Computed values

At the TASK level, Ba₂TlTaO₆ (#225) shows a theoretical VBM–CBM gap of 3.20 eV. Experimentally, NbAl3 (tI8 (Al3Ti type), I4/mmm) has a band gap of 0 eV (a metal, no gap). According to PBEsol, L12 NbAl₃ has a theoretical VBM–CBM gap of 0.00 eV. According to r2SCAN, MnCoP₄ (#10) has a theoretical VBM–CBM gap of 0.00 eV. At the PBEsol level, Mn₃FeRh₂ (#123) shows a theoretical VBM–CBM gap of 0.00 eV. According to PBEsol, Ga₃BNAs₃ (#25) has a theoretical VBM–CBM gap of 0.00 eV. According to DD-r2SCANH, Ba₂TlO₃Br (#129) has a theoretical VBM–CBM gap of 1.70 eV. At the GW (G₀W₀@r2SCAN) level, RbPbTlBr₆ (#149) (+0.75% biaxial strain in the (11-20) plane) shows a theoretical VBM–CBM gap of 3.39 eV. According to B3LYP, Ba4PoTe3 (Pm-3m) has a theoretical VBM–CBM gap of 2.66 eV. According to DD-RSH-CAM, LiScNiPb (F-43m) has a theoretical VBM–CBM gap of 0.26 eV. At the r2SCAN+SOC level, In₅Ga₂Sb₇ (#119) shows a theoretical VBM–CBM gap of 0.00 eV. At the PBEsol level, TiPdCoGa (#216) shows a theoretical VBM–CBM gap of 0.00 eV. At the HISS level, YLaPdCu (F-43m) (on the lattice of YScPdCu) shows a theoretical VBM–CBM gap of 0.00 eV. At the HSE06 level, MnTiF₆ (#148) (on the lattice of MnNiF6) shows a theoretical VBM–CBM gap of 3.76 eV. In experiments on CuGaS2 (I-42d), the band gap is 2.5 eV (chalcopyrite, 298 K). According to GW (G₀W₀@HSE06), chalcopyrite CuGaS₂ (#122) has a theoretical VBM–CBM gap of 2.12 eV. According to RS-DDH, RbCsS (#129) has a theoretical VBM–CBM gap of 3.58 eV. According to HISS+SOC, Li₃NbO₄ (#139) (at 4.5 GPa) has a theoretical VBM–CBM gap of 3.30 eV.